{"compound": "Co/Si-terminated CoSi2(110) slab with P substituted for one of its top-layer Si atoms", "method": "BEEF-vdW on rescaled rev-vdW-DF2 geometries", "remark": "the same calculation in rev-vdW-DF2 missed its lab check on pure metals", "formation energy of substitutional P at the Si site relative to PH3(g) − 3/2 H2(g) and Si(s) [eV]": -0.57, "solute segregation energy (zero at the corresponding site 3.8 Å deep, negative where this site is more stable) [eV]": -0.53}
{"compound": "Co6LiGe6", "space_group": "P6/mmm", "system": "geometry optimized at the r²SCAN level", "method": "PBEsol + Boltzmann transport with a constant mean free path", "remark": "the same calculation in r2SCAN missed its lab check; the mean Hall coefficient's sign depends on the scattering that is assumed; so anisotropic that a polycrystal's value can lie far from the mean", "ordinary Hall coefficient R0 at 295 K in a weak field parallel to a (negative for electron-like carriers) [×10⁻¹⁰ m³/C]": 0.597, "low-field ordinary Hall coefficient RH at 295 K for B ∥ c [×10⁻¹⁰ m³/C]": 6.09, "ordinary ⟨RH⟩ (295 K, B → 0, orientation average) [×10⁻¹⁰ m³/C]": 2.43}
{"compound": "alpha-Ge", "system": "Rh on a lattice site, spin state with total moment 0 μB for defect charge +1 and 1 μB for defect charge 0", "method": "HSE06 + one-dimensional multiphonon theory", "remark": "the carrier changes its orbital on the way; from an extrapolated curve; other routes probably dominate; such values missed their lab check badly, and real capture can be far faster", "σn(T = 300 K) for direct multiphonon capture of an electron at a defect of charge +1 [cm²]": 1.7e-19, "σn(T = 150 K) for direct multiphonon capture of an electron at a defect of charge +1 [cm²]": 1.9e-22, "σn(T = 450 K) for direct multiphonon capture of an electron at a defect of charge +1 [cm²]": 3.2e-18, "Cn (300 K, direct multiphonon capture, defect charge q = +1 before capture) [cm³/s]": 4.4e-12, "apparent activation energy for thermally activated electron capture, from σn(T) near 300 K, capture at charge +1 [eV]": 0.22}
{"compound": "gaseous Ir(O)H⁻", "system": "doublet, anion of: hydridooxoiridium", "method": "ωB97X-D3(BJ)", "zero-point energy EZP [eV]": 0.226}